## tetragonal ordered Sc$_{0.2}$Al$_{0.4}$Ga$_{0.4}$N (space group I$\bar{4}$m2, #119), ε$_{biax}$ = -1% in the (001) plane
hybrid DFT (HSE06) results
strain along the (001) plane normal: 1.078 %